Ti5Rh4Pt (P4/mmm), (101) surface, 11.4 Å film by WC (remark: doubtful: it includes the strain energy of another functional's geometry) => surface energy 2.51 J/m2
V3W3N4 (P4mm), (110) surface, 6.1 Å film by hybrid DFT (HSE06) (remark: doubtful: it includes the strain energy of another functional's geometry) => surface energy 1.92 J/m2
ordered Zr₀.₅Ti₀.₅Si₂ (Pmma), (100) face, thickness t = 10.8 Å by DFT (r2SCAN) => surface energy 1.57 J/m2
beta-Co, (111) face, thickness t = 4.0 Å by PBEsol+SOC => surface energy 2.39 J/m2; vs observed: Co (Fm-3m): mean surface energy 2.282 J/m² (high temperature, near melting point)
ordered Hf₀.₅Ti₀.₅Pd₂Al (P6̄m2), (112̄0) face, thickness t = 10.6 Å by PET-MAD-S 1.6 (machine-learned potential) => surface energy 1.91 J/m2
CuMg₂As₂O₈ (P1̄), (001) face, thickness t = 18.6 Å by SevenNet-l3i5 (machine-learned potential) => surface energy 0.36 J/m2
Sn₂Ti₂Sc₂N (I4/mmm), (001) face, thickness t = 14.7 Å by r2SCAN+rVV10 (remark: doubtful: it includes the strain energy of another functional's geometry) => surface energy 0.89 J/m2
InGa4Bi (P6/mmm), (11-20) surface, 11.8 Å film by vdW-DF3-opt2 (remark: doubtful: it includes the strain energy of another functional's geometry) => surface energy 0.53 J/m2
Al₄Fe₅Si (P4/mmm), (110) face, thickness t = 6.0 Å by DFT-PBEsol => surface energy 2.42 J/m2
BaIr2As2 (I4/mmm), (101) surface, 15.4 Å film by HSEsol (remark: doubtful: it includes the strain energy of another functional's geometry) => surface energy 0.96 J/m2
V2WFe (Fm-3m), (110) surface, 4.2 Å film by r2SCAN+rVV10 (remark: doubtful: a missing or small moment may come from starting with too little spin, or none) => surface energy 3.31 J/m2
Nb5Te4 (I4/m), (110) surface, 21.8 Å film by HSEsol (remark: doubtful: it includes the strain energy of another functional's geometry) => surface energy 0.47 J/m2
AlPt₂MgBa (I4̄m2), (100) face, thickness t = 6.4 Å by DFT (r2SCAN) => surface energy 1.00 J/m2
Zn₂Cu₄Y₃ (C2/m), (010) face, thickness t = 8.5 Å by DFT (LDA) (remark: doubtful: it includes the strain energy of another functional's geometry) => surface energy 1.47 J/m2
Pt₂B (P6₃/mmc), (101̄1) face, thickness t = 7.3 Å by hybrid DFT (HSE06) (remark: doubtful: it includes the strain energy of another functional's geometry) => surface energy 1.22 J/m2
ordered Zr₀.₅Ti₀.₅O₂ (P4̄2₁m), (100) face, thickness t = 9.4 Å by hybrid DFT (HSE06) (remark: doubtful: it includes the strain energy of another functional's geometry) => surface energy 0.91 J/m2
Ga3PAs2 (Cmc21), (110) surface, 11.6 Å film by HSE12 (remark: doubtful: it includes the strain energy of another functional's geometry) => surface energy 0.65 J/m2
L12 SnPt₃ (Pm3̄m), (311) face, thickness t = 4.8 Å by DFT-PBEsol => surface energy 1.64 J/m2
BiTlLiCs (R3m), (112̄0) face, thickness t = 9.8 Å by BEEF-vdW (remark: doubtful: it includes the strain energy of another functional's geometry) => surface energy 0.29 J/m2
RbSb (P212121), (001) surface, 12.7 Å film by hybrid DFT (HSE06) => surface energy 0.14 J/m2
CrAl8 (I4/mmm), (001) surface, 5.9 Å film by DFT-PBEsol => surface energy 1.36 J/m2
CrZrB (P4/nmm), (001) face, thickness t = 6.7 Å by LDA (VWN) (remark: doubtful: it includes the strain energy of another functional's geometry) => surface energy 2.02 J/m2
Al₄Ir₅Mo (P4/mmm), (101) face, thickness t = 8.6 Å by DFT-PBEsol => surface energy 3.04 J/m2
CuWTi (P4/nmm), (100) face, thickness t = 4.7 Å by r2SCAN+D3(BJ) => surface energy 3.36 J/m2